Calculated properties

According to DFT (LDA), I substituting for S in antifluorite Rb2S (space group Fm-3m) (12.5% I) (remark: doubtful) has a total spin magnetic moment of the cell of 0.006 μB and a maximum site-projected spin moment of 0.000 μB.

According to DFT-PBE, a neutral Mg vacancy in h-MgO (32-atom host supercell) (remark: doubtful: the moment doesn't fit the electron count, so bands are partly filled on this k-mesh) has a total spin magnetic moment of the cell of 1.894 μB and a maximum site-projected spin moment of 0.269 μB.

At the DFT-PBE level, a substitutional Al impurity at the Si site in 2H-SiC (space group P63mc) (25% Al doping, -0.5% biaxial strain in the (0001) plane) (remark: doubtful) shows a total spin magnetic moment of the cell of 0.101 μB and a maximum site-projected spin moment of 0.047 μB.

According to PBE+rVV10L, Al substituting for Si in GeSiO4 (space group C2) (12.5% Al) has a total spin magnetic moment of the cell of 1.004 μB and a maximum site-projected spin moment of 0.207 μB.

At the DFT-PBEsol level, a neutral Zn vacancy in Zn2SiO4 (space group I-42d) (28-atom cell) shows a total spin magnetic moment of the cell of 2 μB and a maximum site-projected spin moment of 0.177 μB.

At the rev-vdW-DF2 level, the neutral Mo self-interstitial in trigonal ordered MoS1.5Se0.5 (space group P3m1) (24-atom host supercell) (remark: doubtful: the moment doesn't fit the electron count, so bands are partly filled on this k-mesh) shows a total spin magnetic moment of the cell of 0.674 μB and a maximum site-projected spin moment of 0.252 μB.

At the DFT-PBE level, a substitutional Ta impurity at the Ti site in tetragonal ordered Hf0.5Ti0.5O2 (space group I-4m2) (site fraction 1/5) (remark: doubtful) shows a total spin magnetic moment of the cell of 0.123 μB and a maximum site-projected spin moment of 0.029 μB.

According to DFT (LDA), a neutral Cd vacancy (site 3 of 5) in monoclinic Cd5 Hg1 S6 (space group Pm) (24-atom host supercell) (remark: doubtful) has a total spin magnetic moment of the cell of 0.156 μB and a maximum site-projected spin moment of 0.055 μB.

At the PBE+D3(BJ) level, a substitutional Cl impurity at the Se site (site 2 of 2) in trigonal In4 S1 Se2 Te1 (space group P3m1) (site fraction 1/8) (remark: doubtful) shows a total spin magnetic moment of the cell of 0.111 μB and a maximum site-projected spin moment of 0.008 μB.

At the hybrid DFT (HSE06) level, a sheet of BC8 (close pair) (remark: doubtful) shows a total spin magnetic moment of the cell of 0.500 μB and a maximum site-projected spin moment of 0.026 μB.

At the DFT-PBEsol level, a neutral Y vacancy in monoclinic Al2 N4 Sc1 Y1 (space group P2/m) (32-atom host supercell) (remark: doubtful: the moment doesn't fit the electron count, so bands are partly filled on this k-mesh) shows a total spin magnetic moment of the cell of 2.32 μB and a maximum site-projected spin moment of 0.231 μB.

According to LAK, the neutral N self-interstitial in rhombohedral Ge1 Mg1 N2 (space group R3m) (28-atom host supercell) has a total spin magnetic moment of the cell of 1 μB and a maximum site-projected spin moment of 0.318 μB.

According to DFT-PBE, a substitutional Ge impurity at the B site in tetragonal B1 P1 S4 (space group I-4) (site fraction 1/5) has a total spin magnetic moment of the cell of 1 μB and a maximum site-projected spin moment of 0.165 μB.

At the DFT-PBEsol level, a substitutional Hg impurity at the In site in trigonal In1 N3 Sc2 (space group P-3m1) (+3% (0001) biaxial strain ({111} of the parent cubic lattice), 1 out of 4 replaced) (remark: doubtful: the moment doesn't fit the electron count, so bands are partly filled on this k-mesh) shows a total spin magnetic moment of the cell of 0.501 μB and a maximum site-projected spin moment of 0.045 μB.

At the DFT (LDA) level, a neutral S vacancy (site 3 of 4) in trigonal Hf1 S4 Sn1 (space group P3m1) (24-atom host supercell) (remark: doubtful: the moment doesn't fit the electron count, so bands are partly filled on this k-mesh) shows a total spin magnetic moment of the cell of 1.008 μB and a maximum site-projected spin moment of 0.243 μB.

At the MS2 level, a neutral Ba vacancy in rock-salt BaS (space group Fm-3m) (32-atom cell) shows a total spin magnetic moment of the cell of 2 μB and a maximum site-projected spin moment of 0.176 μB.

At the r2SCAN0 level, a substitutional Ge impurity at the P site in tetragonal Al1 P1 S4 (space group I-4) (x_Ge = 20%) (remark: doubtful) shows a total spin magnetic moment of the cell of 0.500 μB and a maximum site-projected spin moment of 0.074 μB.

At the DFT-PBE level, a neutral Al vacancy (6-fold site) in cubic Al5 Cu1 S8 (space group F-43m) (28-atom host supercell) (remark: doubtful) shows a total spin magnetic moment of the cell of 0.083 μB and a maximum site-projected spin moment of 0.016 μB.

According to DFT-PBEsol, a neutral Rb vacancy in cubic Cl6 Cs1 Rb1 Zr1 (space group F-43m) (36-atom host supercell) has a total spin magnetic moment of the cell of 0.956 μB and a maximum site-projected spin moment of 0.044 μB.

At the DFT (LDA) level, a substitutional N impurity at the O site in rutile-type ZrO2 (space group P42/mnm) (site fraction 1/16) shows a total spin magnetic moment of the cell of 1 μB and a maximum site-projected spin moment of 0.636 μB.

At the DFT-PBEsol level, a neutral Sb vacancy (next to 3 Se and 3 Te) in a sheet of Bi1 Sb3 Se2 Te4 (20-atom host supercell) (remark: doubtful) shows a total spin magnetic moment of the cell of 0.000 μB and a maximum site-projected spin moment of 0.000 μB.

At the DFT-PBE level, a substitutional Sn impurity at the In site in cubic ordered Al0.75In0.25N (space group P-43m) (site fraction 1/4) (remark: doubtful) shows a total spin magnetic moment of the cell of 0.311 μB and a maximum site-projected spin moment of 0.028 μB.

At the DFT-PBE level, C substituting for N (site 1 of 8) in Ge3Si3N8 (space group Pm) (1 in 16) shows a total spin magnetic moment of the cell of 1 μB and a maximum site-projected spin moment of 0.397 μB.

At the DFT (r2SCAN) level, Pb substituting for Al in LaYAl2O6 (space group R32) (1 in 8) shows a total spin magnetic moment of the cell of 1 μB and a maximum site-projected spin moment of 0.240 μB.